DFT results

Sc5IrPt4 (space group P4/mmm) by HSE06 (remark: doubtful: it includes the strain energy of another functional's geometry) => enthalpy of formation -1.35 eV atom⁻¹
C6 Ta2 Ti1 W3 (space group P4mm), Si_{C} defect (next to 4 Ta and 2 W), 1/24 substitution by PBEsol => density of states N(E) averaged over approximately EF ± 0.4 eV 0.384 states/eV per atom
Ba2SrV2O8 (space group R-3m), neutral O interstitial, 26-atom cell by rSCAN => total spin magnetic moment of the cell 2 μ_B, largest single-site spin moment (m_max) 1.129 μ_B
ordered Hf₀.₅Ti₀.₅VN₂ (space group R3m) by MACE-MPA-0 (machine-learned potential) => enthalpy of formation -1.40 eV atom⁻¹
KHSeO₃ (potassium hydrogen selenite) (space group P-1), (001) surface plane, 11.7 Å slab by r2SCAN+D4 => ionization potential (IP) 5.69 eV
ScAgCuIn (space group F-43m), Pt substituting for Cu, 1 in 8 by HSE06 => density of states N(E) averaged over approximately EF ± 0.4 eV 0.302 states/eV per atom
delafossite ScCuO2 (space group R-3m), Bi substituting for Cu, 1 in 7 by BEEF-vdW (remark: doubtful: differences from other cells or methods may come from unequal k-meshes, smearings or other settings) => largest single-site spin moment (m_max) 0.477 μ_B
ordered Hf₀.₅Zr₀.₅S₁.₅Se₀.₅ (space group C2/m), sheet, N = 3 layers by r2SCAN+rVV10 => ionization potential (IP) 6.38 eV
Ga3 Ir2 Pd1(110) surface (space group P4/mmm), 4.1 Å slab by HISS (remark: doubtful: it includes the strain energy of another functional's geometry) => γ_surf 1.91 J/m²
Ga2 Pd3 Sn1 Sr3 (space group Amm2) by r²SCAN (remark: doubtful: the cells may differ in a second way, such as a distortion that only some of them made, so their differences needn't come from the stated change) => density of states N(E) averaged over approximately EF ± 0.4 eV 0.432 states/eV per atom, mixing energy relative to SrPdGa and SrPdSn in the P-62m structure 0.826 meV/atom
MgScGa (space group Pnma), (001) surface, 8.3 Å film by PBEsol => density of states N(E) averaged over approximately EF ± 0.2 eV 1.029 states/eV per atom
Ag1 Cu6(110) surface (space group Immm), 6.3 Å slab by SG4 => electron work function 4.66 eV